First-principles data

We ran r²SCAN on Ga₂IrLa₅ [No. 55] and found that its ħω_p (intraband, unscreened) is 2.00 eV, its lowest unscreened intraband plasma energy over electric-field directions is 1.91 eV, its lowest plasmon energy ħω_pl is 12.05 eV, its −ε′/ε″ (633 nm) is 0.20, its solar absorptance of an opaque sample is 42 % and its daylight transmittance of a 10 nm film is 28 %. We ran r²SCAN on C₂Mn₂Zr [No. 164] and found that its ħω_p (intraband, unscreened) is 4.02 eV, its lowest unscreened intraband plasma energy over electric-field directions is 2.44 eV, its lowest plasmon energy ħω_pl is 16.01 eV, its −ε′/ε″ (633 nm) is 0.03, its solar absorptance of an opaque sample is 45 % and its daylight transmittance of a 10 nm film is 28 %. When Au₆Ba₂SiZn [No. 225] is calculated with r²SCAN, the ħω_p (intraband, unscreened) is 4.81 eV, the lowest plasmon energy ħω_pl is 10.17 eV, the −ε′/ε″ (633 nm) is 0.34, the solar absorptance of an opaque sample is 39 %, the daylight transmittance of a 10 nm film is 54 % and the average imaginary part of the interband relative permittivity (800–2500 nm) is 28. We ran r²SCAN on Ag₂Al₃Y₂ [No. 12] and found that its ħω_p (intraband, unscreened) is 3.50 eV, its lowest unscreened intraband plasma energy over electric-field directions is 2.97 eV, its lowest plasmon energy ħω_pl is 13.42 eV, its −ε′/ε″ (633 nm) is 0.25, its solar absorptance of an opaque sample is 41 % and its daylight transmittance of a 10 nm film is 30 %. When Ga₃GePdRhSc₃ [No. 174] is calculated with r²SCAN, the ħω_p (intraband, unscreened) is 3.33 eV, the lowest unscreened intraband plasma energy over electric-field directions is 2.61 eV, the lowest plasmon energy ħω_pl is 14.86 eV, the solar absorptance of an opaque sample is 46 %, the daylight transmittance of a 10 nm film is 24 % and the width of the hyperbolic region is 0.00 eV. We ran r2SCAN+rVV10 on platinum sesquisulfide (Pt₂S₃) [No. 166] and found that its ħω_p (intraband, unscreened) is 2.74 eV, its lowest unscreened intraband plasma energy over electric-field directions is 0.64 eV, its lowest plasmon energy ħω_pl is 5.29 eV, its solar absorptance of an opaque sample is 50 %, its daylight transmittance of a 10 nm film is 22 % and its width of the hyperbolic region is 0.13 eV. We ran r²SCAN on Ca₂CoGa₄Ge₂ [No. 139] and found that its ħω_p (intraband, unscreened) is 3.17 eV, its lowest unscreened intraband plasma energy over electric-field directions is 1.45 eV, its lowest plasmon energy ħω_pl is 14.50 eV, its solar absorptance of an opaque sample is 47 %, its daylight transmittance of a 10 nm film is 24 % and its width of the hyperbolic region is 0.00 eV. When VRhPtZn [P4mm] is calculated with r²SCAN, the ħω_p (intraband, unscreened) is 4.16 eV, the lowest unscreened intraband plasma energy over electric-field directions is 3.36 eV, the lowest plasmon energy ħω_pl is 12.48 eV, the −ε′/ε″ (633 nm) is 0.11, the solar absorptance of an opaque sample is 37 % and the daylight transmittance of a 10 nm film is 16 %. When B₂GeIr₅Mg₂ [No. 127] is calculated with r²SCAN, the ħω_p (intraband, unscreened) is 3.88 eV, the solar absorptance of an opaque sample is 50 %, the daylight transmittance of a 10 nm film is 27 % and the average imaginary part of the interband relative permittivity (800–2500 nm) is 24. When CuGa₅Ru₄ [No. 123] is calculated with r²SCAN, the ħω_p (intraband, unscreened) is 5.47 eV, the lowest unscreened intraband plasma energy over electric-field directions is 3.64 eV, the lowest plasmon energy ħω_pl is 19.57 eV, the solar absorptance of an opaque sample is 42 %, the daylight transmittance of a 10 nm film is 35 % and the width of the hyperbolic region is 0.00 eV. When AuCo₄Nb [No. 216] is calculated with r²SCAN, the ħω_p (intraband, unscreened) is 3.10 eV, the −ε′/ε″ (633 nm) is 0.10, the solar absorptance of an opaque sample is 39 %, the daylight transmittance of a 10 nm film is 19 % and the average imaginary part of the interband relative permittivity (800–2500 nm) is 49. When CaNi2Zn9 [P6/mmm] is calculated with r²SCAN, the ħω_p (intraband, unscreened) is 5.21 eV, the lowest unscreened intraband plasma energy over electric-field directions is 5.12 eV, the lowest plasmon energy ħω_pl is 12.22 eV, the −ε′/ε″ (633 nm) is 0.03, the solar absorptance of an opaque sample is 33 % and the daylight transmittance of a 10 nm film is 17 %. When Ag₂Ga₄Zr₃ [No. 12] is calculated with r²SCAN, the ħω_p (intraband, unscreened) is 3.34 eV, the lowest unscreened intraband plasma energy over electric-field directions is 2.71 eV, the lowest plasmon energy ħω_pl is 14.67 eV, the solar absorptance of an opaque sample is 48 %, the daylight transmittance of a 10 nm film is 26 % and the width of the hyperbolic region is 0.00 eV. We ran r²SCAN on AuCu₂Zn [No. 25] and found that its ħω_p (intraband, unscreened) is 8.39 eV, its lowest unscreened intraband plasma energy over electric-field directions is 8.29 eV, its −ε′/ε″ (633 nm) is 3.6, its solar absorptance of an opaque sample is 19 %, its daylight transmittance of a 10 nm film is 48 % and its width of the hyperbolic region is 0.00 eV. When AuCu₃Sc₄ [No. 47] is calculated with r²SCAN, the ħω_p (intraband, unscreened) is 4.95 eV, the lowest unscreened intraband plasma energy over electric-field directions is 4.74 eV, the lowest plasmon energy ħω_pl is 12.66 eV, the −ε′/ε″ (633 nm) is 0.46, the solar absorptance of an opaque sample is 40 % and the daylight transmittance of a 10 nm film is 55 %. We ran r²SCAN on LaPtGeO [P4/nmm] and found that its ħω_p (intraband, unscreened) is 4.22 eV, its lowest unscreened intraband plasma energy over electric-field directions is 0.41 eV, its lowest plasmon energy ħω_pl is 14.06 eV, its interband transition threshold is 0.30 eV, its solar absorptance of an opaque sample is 55 % and its daylight transmittance of a 10 nm film is 45 %. When Pa3B2C4 [Immm] is calculated with r²SCAN, the ħω_p (intraband, unscreened) is 2.85 eV, the lowest unscreened intraband plasma energy over electric-field directions is 1.82 eV, the lowest plasmon energy ħω_pl is 16.99 eV, the solar absorptance of an opaque sample is 53 %, the daylight transmittance of a 10 nm film is 29 % and the width of the hyperbolic region is 0.00 eV. We ran r²SCAN on Al₉CaFe₂ [No. 191] and found that its ħω_p (intraband, unscreened) is 2.59 eV, its lowest unscreened intraband plasma energy over electric-field directions is 2.34 eV, its lowest plasmon energy ħω_pl is 15.53 eV, its solar absorptance of an opaque sample is 45 %, its daylight transmittance of a 10 nm film is 13 % and its width of the hyperbolic region is 0.00 eV. We ran r²SCAN on Al₆Ca₃Cu₂Ni [No. 166] and found that its ħω_p (intraband, unscreened) is 4.42 eV, its lowest unscreened intraband plasma energy over electric-field directions is 3.93 eV, its lowest plasmon energy ħω_pl is 13.71 eV, its −ε′/ε″ (633 nm) is 0.60, its solar absorptance of an opaque sample is 37 % and its daylight transmittance of a 10 nm film is 28 %. We ran r²SCAN on Rh₂SiY₂ [No. 15] and found that its ħω_p (intraband, unscreened) is 2.98 eV, its lowest unscreened intraband plasma energy over electric-field directions is 2.13 eV, its lowest plasmon energy ħω_pl is 14.59 eV, its solar absorptance of an opaque sample is 44 %, its daylight transmittance of a 10 nm film is 29 % and its width of the hyperbolic region is 0.00 eV. When VRhIr6 [P4/mmm] is calculated with r²SCAN, the ħω_p (intraband, unscreened) is 6.66 eV, the lowest unscreened intraband plasma energy over electric-field directions is 6.26 eV, the −ε′/ε″ (633 nm) is 0.36, the solar absorptance of an opaque sample is 25 %, the daylight transmittance of a 10 nm film is 8 % and the width of the hyperbolic region is 0.00 eV. When Al₃Ge₂Mg₃Pt [No. 189] is calculated with r²SCAN, the ħω_p (intraband, unscreened) is 4.34 eV, the lowest unscreened intraband plasma energy over electric-field directions is 3.76 eV, the lowest plasmon energy ħω_pl is 16.25 eV, the solar absorptance of an opaque sample is 46 %, the daylight transmittance of a 10 nm film is 14 % and the width of the hyperbolic region is 0.00 eV. When Al₅CaPtRh [No. 44] is calculated with r²SCAN, the ħω_p (intraband, unscreened) is 4.79 eV, the lowest unscreened intraband plasma energy over electric-field directions is 4.12 eV, the lowest plasmon energy ħω_pl is 15.80 eV, the −ε′/ε″ (633 nm) is 0.37, the solar absorptance of an opaque sample is 36 % and the daylight transmittance of a 10 nm film is 30 %. When Ca2PdIn3 [Pmm2] is calculated with r²SCAN, the ħω_p (intraband, unscreened) is 5.18 eV, the lowest unscreened intraband plasma energy over electric-field directions is 3.84 eV, the lowest plasmon energy ħω_pl is 10.89 eV, the −ε′/ε″ (633 nm) is 0.29, the solar absorptance of an opaque sample is 37 % and the daylight transmittance of a 10 nm film is 28 %.